Computed values

crystal, space group, method, L* value, redness (a*), b*, C* (CIELAB color)
La3Pt8Cu, No. 160, r²SCAN, 78, -4, 2, 4
Sc2ZrRh4Zn, No. 166, r²SCAN, 70, 7, 2, 7
W3Al2Si4, No. 5, r²SCAN, 74, -1, 0.00, 1
Fe2Ir3, No. 166, r²SCAN, 86, 1, 4, 4
AgPdSe4, No. 10, r²SCAN, 79, -2, 2, 3
α-ThC2, C2/c, r²SCAN, 86, -6, 18, 19
Zr4IrGa, I422, r²SCAN, 79, 1, 2, 2
Y2FeCo3Si4, No. 115, r²SCAN, 70, 6, 2, 6
Pd3VTe4, No. 160, r2SCAN+rVV10, 70, 2, -1, 3
Ba3Ga2SnGe, No. 44, r²SCAN, 72, -2, -1, 2
Pa6P2Te3S, No. 12, r2SCAN+rVV10, 65, 8, -2, 8
InRh4Te8, No. 216, r2SCAN+rVV10, 72, -1, 1, 2
CaAu4Si2, Cmmm, r²SCAN, 75, 7, -1, 7
GaAl3, No. 47, r²SCAN, 96, 0.00, 0.00, 0.00
YMg2Ir, No. 63, r²SCAN, 75, 1, 0.00, 1
Sc2GaSi, No. 11, r²SCAN, 73, -4, 1, 4
BaNdCo2O5, No. 123, r2SCAN+U, 44, -6, -1, 6
Sc6NiBi2, No. 189, r²SCAN, 70, 0.00, -1, 1
SrCaY2Te4, No. 10, r2SCAN+rVV10, 42, 2, -15, 15
MgIn9Bi2, No. 123, r²SCAN, 94, 0.00, 0.00, 0.00
Ti2TaIr, No. 131, r²SCAN, 84, -3, 5, 6
Fe2RhAu, No. 139, r²SCAN, 82, 2, 5, 5
Mg4Au5In, No. 123, r²SCAN, 94, 0.00, 1, 1
B2 InTe, -, r2SCAN+rVV10, 67, 21, -20, 29